Calculated properties

r2SCAN gives the point defect Ir_Rh (14-fold site) in rhombohedral Ga4Rh3 (space group R-3m) (substituted fraction x = 1/12) a unit cell dimension a of 4.207 Å, a cell length c of 20.31 Å, an average distance from the dopant site to its 14 nearest neighbors of 2.757 Å and a volumetric strain based on volume per atom of 0.150 %.
LDA gives the point defect Te_Se (site 3 of 3) in monoclinic ordered GeS0.5Se1.5 (space group Cm) (16.7% Te doping) a calculated widest band gap in the vicinity of the Fermi level of 0.602 eV and a calculated HOMO-LUMO energy gap ΔE_HL of 0.602 eV.
HSE06 gives orthorhombic AlO4V (space group Cmcm) a calculated band-gap energy of 4.69 eV.
r2SCAN predicts that vanadium on the W site in ζ-Fe2N-type CW2 (substituted fraction x = 1/16) has a unit cell dimension a of 4.704 Å, a b-axis lattice constant of 6.060 Å, a cell length c of 5.196 Å, an average distance from the dopant site to its 3 nearest neighbors of 2.060 Å and a volumetric strain based on volume per atom of -0.775 %.
MEAM (force field) predicts that a (110) slab of tetragonal Co2FeNi (space group P4mm) (7.0 Å thin film) has a surface formation energy of 2.08 J m-2.
r²SCAN+SOC gives AgAu5Zn3Ga6 (space group P31m) (middle pair) a DOS near E_F (about ±0.4 eV) of 0.341 states/eV per atom.
r²SCAN+SOC gives a (110) slab of tetragonal HfNbSnTi (space group P4mm) (12.3 Å thin film) (remark: doubtful: it includes the strain energy of another functional's geometry) a surface formation energy of 1.63 J m-2.
r2SCAN gives the neutral point defect V_Ru (site 3 of 3) in tetragonal PdRu3Sc4 (space group P4/mmm) (32-site supercell) a DOS near E_F (about ±0.4 eV) of 0.487 states/eV per atom.
PET-OMat-S (machine-learned potential) predicts that trigonal Ba3Mg4Sb6Zn2 (space group P31m) has a transverse acoustic velocity v_T in polycrystalline form of 2.115 km/s and a θ_D^el of 220.1 K.
TASK gives a neutral Ag-on-Ir antisite (14-fold site) in Sc4Ir3Ag (space group R-3m) (32-atom cell) a DOS near E_F (about ±0.4 eV) of 0.425 states/eV per atom.
r2SCAN predicts that NiAsO4 (space group I41md) has a volume of 9.2 Å^3/atom.
PBEsol predicts that PuSi2 (space group P6/mmm) (remark: not the ground state) has a unit cell dimension a of 4.049 Å and a cell length c of 3.755 Å. Experimentally, PuSi2 (P6/mmm) has a = 3.884, c = 4.082 Å (β, AlB2 type).
r2SCAN gives cubic AlCa2O6Ru (space group Fm-3m) (remark: not the ground state) a Poisson's ratio ν_H in the Hill approximation of 0.260, a longitudinal wave velocity of the polycrystalline aggregate of 8.545 km/s, a transverse acoustic velocity v_T in polycrystalline form of 4.864 km/s and a θ_D^el of 726.8 K.
r2SCAN predicts that the neutral point defect Se_Te (next to 1 Cd and 5 Pb) in triclinic CdPb5Se3Te3 (space group P1) (relative to the pure elements, supercell of 24 atoms) (remark: doubtful: it includes the strain energy of another functional's geometry) has an energy of formation of -0.41 eV.
TM predicts that the (100) surface of ThAsS (space group P4/nmm) (9.9 Å film) has an E_vac − E_F of 4.03 eV.
SevenNet-0 (machine-learned potential) gives a neutral W vacancy in WPt6In (space group P4/mmm) (32-atom cell, from the pure elements) an energy of formation of 1.77 eV.